Simulation summary

Task: estimate the HSE result for the (11-3) surface plane of ordered Cd0.5Zn0.5S in Cm, #8 (top layer CdZnS2, then CdZnS2, from the bulk band edges).
Answer: electron affinity 4.2 eV

Q: What does r²SCAN give for the (10-10) surface of alpha-AlF3 in R-3c (ending in F over AlF, from the bulk band edges)?
A: The electron affinity is 2.8 eV.

Task: estimate the r2SCAN+U result for the (101) surface plane of Cs2V5O13 (cesium vanadium oxide) in I4mm, #107 (top layer a half-occupied layer of O, then O, from the bulk band edges).
Answer: electron affinity 4.2 eV

Q: What does HSE give for the (010) surface plane of C18H12CuKN2O2 in P-1, #2 (top layer H, then H (out of CH), a half-occupied layer of H, C, a half-occupied layer of C, C (out of C2H), a half-occupied layer of C, a half-occupied layer of C, H, CH (out of C2H), a half-occupied layer of C, H, N, a half-occupied layer of H, C (out of CH), H, 2 C, C and H, from the bulk band edges)?
A: The electron affinity is 1.9 eV.

Q: What does HSE give for the (11-1) surface plane of Ba3Si2As4 in C2/c, #15 (top layer Ba, then As, from the bulk band edges)?
A: The electron affinity is 1.3 eV.

Q: What does HSE give for the (110) surface plane of Ag2TiO3 (silver titanium oxide) in C2/c, #15 (top layer a half-occupied layer of Ag, then O, from the bulk band edges)?
A: The electron affinity is 3.5 eV.

Task: estimate the r2SCAN+rVV10 result for the (011) surface plane of MnPS3 in C2/m, #12 (top layer a half-occupied layer of S, then a half-occupied layer of S, MnP, a half-occupied layer of S and 2 S, from the bulk band edges).
Answer: electron affinity 4.0 eV

Q: What does r²SCAN give for the (001) surface plane of SrCu2O2 (strontium copper oxide) in I41/amd, #141 (top layer a half-occupied layer of SrO2, then 2 Cu, from the bulk band edges)?
A: The electron affinity is 1.5 eV.

Task: estimate the HSE result for the (001) surface plane of MgZrNi2Bi2 intermetallic in I-42d, #122 (top layer a half-occupied layer of Ni, then MgZrBi2, from the bulk band edges).
Answer: electron affinity 3.4 eV

Task: estimate the HSE result for the (100) surface of Hf2ON2 in I4/mmm (ending in Hf2ON2 over Hf2ON2, from the bulk band edges).
Answer: electron affinity 2.4 eV

Task: estimate the r²SCAN result for the (11-20) surface plane of 4H-SiC (top layer SiC, then SiC, from the bulk band edges).
Answer: electron affinity 3.5 eV
As measured, SiC (4H, P63mc) has an electron affinity of 3.6 eV.

Task: estimate the HSE result for the (101) surface plane of Ba3InP3 (barium indium phosphide) in Pnma, #62 (top layer Ba (out of Ba2P), then BaP (out of Ba2P) and P, from the bulk band edges).
Answer: electron affinity 1.4 eV

Q: What does HSE give for the (011) surface of SrAl2S4 in Fddd (ending in S over 2 S and S, from the bulk band edges)?
A: The electron affinity is 2.6 eV.

Task: estimate the HSE result for the (010) surface of GeO in Pca21 (ending in Ge over O, from the bulk band edges).
Answer: electron affinity 2.7 eV

Task: estimate the r2SCAN+rVV10 result for the (100) surface of Ba2SrSb2 in P21/c (ending in Ba over Sb, from the bulk band edges).
Answer: electron affinity 2.1 eV

Q: What does r²SCAN give for the (010) surface of TlF3 in Pnma (ending in F over TlF, from the bulk band edges)?
A: The electron affinity is 8.1 eV.